DFT results

Q: What does r2SCAN meta-GGA give for O-site N in amorphous Ga-Zn mixed oxide ([Ga]:[Zn] = 1:2) (averaged over sites) (remark: a learned potential made the glass; not checked against measurements, and a related check on crystals missed)?
A: The reaction energy for filling the oxygen vacancy with ½N<sub>2</sub> (charge state 0 → -1, Fermi level at the CBM, negative if favorable) is 0.03 eV and the reaction energy for filling the oxygen vacancy with ½N<sub>2</sub> (charge state +2 → -1, Fermi level at the CBM, negative if favorable) is -0.39 eV.

Q: What does HSE06 (relaxed in HSE06) give for F on O's site in amorphous InGaZnO4 (cooled at 270 K/ps) (at an O site originally bonded to Zn at 1.87 Å, Zn at 1.98 Å, In at 2.08 Å, In at 2.22 Å) (remark: a learned potential made the glass; not checked against measurements; one site in one model)?
A: The reaction energy for filling the oxygen vacancy with ½F<sub>2</sub> (charge state 0 → +1, Fermi level at the CBM, negative if favorable) is -4.84 eV and the reaction energy for filling the oxygen vacancy with ½F<sub>2</sub> (charge state +2 → +1, Fermi level at the CBM, negative if favorable) is -5.59 eV.